DFT results

| Compound | Symmetry | System | Theory | Remark | Result |
|---|---|---|---|---|---|
| CaPd2GeSi | I4mm | Sn substituting for Si, 1 in 5 | DFT-r2SCAN | - | unit-cell parameter a 4.307 Å; cell parameter along the c axis 10.04 Å; mean dopant-site bond length (CN = 5) 2.660 Å; relative change in volume per atom 3.424 % |
| Zn4SiGe3O12 | P-1, #2 | - | evGW@r2SCAN | - | theoretical band-gap energy 5.30 eV |
| KNa4I5 | Immm | (100) surface, 9.2 Å film | DFT-r2SCAN | - | surface formation energy 0.23 J m⁻² |
| tungsten diarsenide (WAs2) | C2/m, #12 | substitutional yttrium on the tungsten site (YW), 1/12 substitution | DFT-PBEsol | - | energy of substitution -1.31 eV |
| La4Au2Ag3 | P-3m1, #164 | (11-20) facet, 10.2 Å thick film | DFT-HSE06 | - | vacuum work function 3.02 eV |
| K2NaAlP2 | Ibam | Cs substituting for K, 1 in 8 | DFT-HSE06 | - | theoretical largest gap near E_F 2.270 eV; theoretical HOMO-LUMO gap 2.270 eV |
| HfTiSSe3 | C2/m, #12 | free-standing 2D crystal, number of layers: 2 | SOGGA | - | vacuum work function 5.40 eV |
| Al4B3P3As4 | R3m, #160 | neutral phosphorus-on-arsenic antisite (PAs) (site 4 of 4), 56-atom host supercell, chemical potentials taken from the elemental phases | PET-OMat-S+D3(BJ) (machine-learned potential) | - | energy of formation -0.75 eV |
| Al3N2As | P63mc, #186 | neutral interstitial hydrogen (H_i), cell size N_atoms = 48 | EV93 | - | N(E) within ~0.4 eV of E_F 0.072 states/eV per atom |
| Mo2CrMn3 | R-3m, #166 | neutral molybdenum-on-manganese antisite (MoMn), cell size N_atoms = 24 | DFT-HSE06 | - | N(E) within ~0.4 eV of E_F 0.807 states/eV per atom |
| MoWTe4 | Pmn21, #31 | - | r2SCAN+D3(BJ) | - | N(E) within ~0.4 eV of E_F 0.253 states/eV per atom; mixing energy relative to MoTe2 and WTe2 in the P21/m structure -0.173 meV atom⁻¹ |
| HgZnSe2 | I-42d, #122 | (110) facet, 10.4 Å thick film | DFT-PBEsol | - | ionization potential 5.47 eV |
| Co3Ga2Al2 | R-3m, #166 | (0001) facet, 12.8 Å thick film | DFT-r2SCAN | - | vacuum work function 4.91 eV |
| CaPdCuZn | R3m, #160 | substitutional strontium on the calcium site (SrCa), 1/8 substitution | DFT-r2SCAN | - | energy of substitution 0.08 eV |
| Na2Ga2GeSe6 | Fdd2, #43 | - | DFT-HSE06 | - | unit-cell parameter a 13.19 Å; length of lattice vector b 23.96 Å; cell parameter along the c axis 7.729 Å |
| Pd13B2 | P-1, #2 | substitutional carbon on the boron site (CB), 1/4 substitution | r2SCAN+SOC | doubtful: it includes the strain energy of another functional's geometry | energy of substitution 1.59 eV |
| In2Al5P2As5 | Cm, #8 | substitutional mercury on the indium site (HgIn) (next to 4 As), 1/6 substitution | DFT-r2SCAN | doubtful | energy of substitution 1.52 eV |
| PdAuBi6 | R-3 | neutral Au vacancy, 32-atom cell, from the pure elements | r2SCAN+SOC | doubtful: it includes the strain energy of another functional's geometry | energy of formation 0.42 eV |
| La3Zn2Ga | P4/mmm, #123 | substitutional lithium on the zinc site (LiZn), 1/8 substitution | vdW-DF | doubtful: it includes the strain energy of another functional's geometry | energy of substitution 0.74 eV |
| CaNb11Au4 | Cc | far pair | r2SCAN+SOC | doubtful: it includes the strain energy of another functional's geometry | pair interaction energy (negative = attractive) -0.013 eV |
| Zr2SbP | P63/mmc | (11-20) surface, 5.7 Å film | DFT-PBEsol | - | surface formation energy 1.71 J m⁻² |
| TaCo2Ni | I-4m2, #119 | (100) facet, 3.6 Å thick film | PBEsol+SOC | - | net magnetic moment μ 0.26 μ_B/atom |
| TaNb3N4 | Amm2, #38 | neutral nitrogen vacancy (VN) (next to 4 Nb and 2 Ta), 24-atom host supercell, chemical potentials taken from the elemental phases | DFT-r2SCAN | - | energy of formation 4.88 eV |
| AgCuAu2Sn2 | Immm, #71 | (001) facet, 13.5 Å thick film | DFT-PBEsol | - | theoretical band-gap energy 0.00 eV |
| Mo2S2SeTe | C2/m, #12 | free-standing 2D crystal, thickness 1 layer | HSE06+D3 | - | mean nearest-neighbour distance 2.452 Å; distance between the outermost atomic planes 3.624 Å; unit-cell parameter a 3.254 Å; length of lattice vector b 5.592 Å |
| CaFeNiAs2 | - | (100) film, about 8 Å thick, with Sb for the outermost As | DFT-r2SCAN | - | net magnetic moment μ 0.57 μ_B/atom |
| CaPd4Ga6 | P-6m2, #187 | - | r2SCAN+rVV10 | - | N(E) within ~0.4 eV of E_F 0.334 states/eV per atom |
| ScInN2 | R3m | C substituting for N (site 2 of 8), 1 in 24 | DFT-HSE06 | doubtful: the k-mesh, or the interpolation on it, may be too coarse | theoretical largest gap near E_F 1.423 eV |
| manganese aluminum (MnAl) | Pm-3m, #221 | substitutional beryllium on the manganese site (BeMn), 25% Be doping | DFT-r2SCAN | - | N(E) within ~0.4 eV of E_F 0.466 states/eV per atom; spin polarisation in the vicinity of the Fermi level -54.02 %; total spin moment per cell 9.289 μB; largest single-site spin moment (m_max) 3.228 μB |
| CaMn2SnO6 | R3, #146 | substitutional cadmium on the manganese site (CdMn) (site 2 of 2), 1/8 substitution | PBEsol+DMFT | - | largest persistent d-electron local moment in the paramagnet 4.813 μB; largest instantaneous d-shell moment m_inst 4.832 μB |
| CaScAuTe3 | P21/m | (010) surface, 10.3 Å film | DFT-r2SCAN | doubtful: it includes the strain energy of another functional's geometry | surface formation energy 0.58 J m⁻² |
| YCuPbS3 | Pnma | Sb substituting for Pb, 1 in 8 | r2SCAN+rVV10 | doubtful: it includes the strain energy of another functional's geometry | energy of substitution 2.12 eV |